Calculated properties

formula, case, method, remark, result
fluorinated β-Ga2O3(010) with 2.9 terminal F and 8.7 μ-F per nm², "C atom (in C3H9Si; bonded to 3 H and Si; one of 3 alike) of reacted SiMe3Cl (split into C3H9Si (on F) and Cl (on Ga)), adsorbate coverage of 0.73 per nm²", r2SCAN+rVV10, "the surface is metastable, as it has a lower form; other products may be lower", carbon–hydrogen bond length 1.09 Å; carbon–silicon bond length 1.84 Å; vertical distance above the highest heavy atom of the adsorbate-free surface 2.2 Å
"dimerized Si(100) (2×1) with a monolayer of H, one on each dimer atom", "C atom (in C7H9Mn; bonded to H, 2 C and Mn; one of 4 alike) of the adsorbed product of the step Si-H* + Mn(EtCp)2 → Si-Mn(EtCp)* + EtCpH, adsorbate coverage of 0.85 per nm²", r2SCAN+rVV10, the product may have lower forms, carbon–hydrogen bond length 1.08 Å; length of the C–C bond 1.42 Å; carbon–manganese bond length 2.32 Å; vertical distance above the highest heavy atom of the adsorbate-free surface 4.5 Å
hydroxylated anatase TiO2(001) surface (4.7 terminal OH/nm²), "C atom (in CH3O3S; bonded to 3 H and S) of the adsorbed product of the step OH* + MeSO3H → O3SMe* + H2O, adsorbate coverage of 0.78 per nm²", r2SCAN+rVV10, the real surface's full reconstruction is left out; the product may have lower forms, carbon–hydrogen bond length 1.09 Å; carbon–sulfur bond length 1.76 Å; vertical distance above the highest heavy atom of the adsorbate-free surface 1.9 Å
hydroxyl-terminated wurtzite ZnO(0001) with bridging OH at a surface density of 5.6 nm⁻², "C atom (in C3H9Si; bonded to 3 H and Si; one of 3 alike) of reacted SiHMe3 (split into C3H9Si (on O) and H (on Zn)), adsorbate coverage of 0.92 per nm²", r2SCAN+rVV10, the slab has an unscreened polarization field; other products may be lower, carbon–hydrogen bond length 1.09 Å; carbon–silicon bond length 1.87 Å; vertical distance above the highest heavy atom of the adsorbate-free surface 3.4 Å
(101) face of alpha-cristobalite SiO2 carrying 4.9 hydroxyls per square nanometre as single silanols, "C atom (in a molecule with no bond to the surface; bonded to 2 H, N and C; one of 2 alike) of intact adsorbed SiH3(NEt2), adsorbate coverage of 0.61 per nm²", r2SCAN+rVV10, -, carbon–hydrogen bond length 1.09 Å; carbon–nitrogen bond length 1.48 Å; length of the C–C bond 1.52 Å; vertical distance above the highest heavy atom of the adsorbate-free surface 1.2 Å
adsorbate-free Ir (111) facet, "C atom (bonded to H and 2 C, and to Ir of the surface; one of 3 alike) of intact adsorbed HfCp(NMe2)3, adsorbate coverage of 0.98 per nm²", r2SCAN+rVV10, "partly dissociated, with a bond stretched by over 18%", carbon–hydrogen bond length 1.10 Å; length of the C–C bond 1.51 Å; length of the C-Ir bond to the substrate 2.10 Å; vertical distance above the highest heavy atom of the adsorbate-free surface 2.0 Å
"hydroxylated m-HfO2(-111) termination (per nm²: 2.3 terminal OH, 2.3 μ-OH, 2.3 H2O)", "C atom (in C2H5Zn; bonded to 2 H, C and Zn) of the adsorbed product of the step O-H* + ZnEt2 → O-ZnEt* + C2H6, adsorbate coverage of 0.76 per nm²", r2SCAN+rVV10, the product may have lower forms, carbon–hydrogen bond length 1.10 Å; length of the C–C bond 1.53 Å; carbon–zinc bond length 1.96 Å; vertical distance above the highest heavy atom of the adsorbate-free surface 1.6 Å
adsorbate-free Cu (111) facet, "C atom (in CH3; bonded to 3 H, and to 3 Cu of the surface) of the adsorbed product of the step InMe3 → InMe2* + Me*, adsorbate coverage of 1.14 per nm²", r2SCAN+rVV10, the product may have lower forms, carbon–hydrogen bond length 1.10 Å; shortest C–Cu bond length to the surface 2.19 Å; length of the longest bond from carbon to surface copper 2.22 Å; vertical distance above the highest heavy atom of the adsorbate-free surface 1.7 Å